Computed values

* clean (2 × 1) Si(001) surface, band of the Si-H stretch of SiH bonded to two Cl and Si (one mode per cell) at the reacting site after the step SiH2Cl2(g) → SiHCl2* + H* (at the two atoms of one dimer (bare Si and bare Si)), 2.4 nm² cell: PBEsol (remark: the product may have lower forms) average interatomic distance in the bonds that stretch 1.497 Å
* SiO2 (amorphous, surface OH: 4.1 nm⁻²), band of the symmetric C-H stretch of CH3 bonded to N (2 modes per cell) at the reacting site after the step O-H* + O-Hf(C5H5)(NMe2)2* → (O)2Hf(C5H5)(NMe2)* + HNMe2 (earlier: HfCp(NMe2)3 binds at O-H and loses NMe2 as HNMe2), 1.5 nm² cell: PBEsol (remark: one small patch, and a learned potential made the glass; the product may have lower forms) average interatomic distance in the bonds that stretch 1.111 Å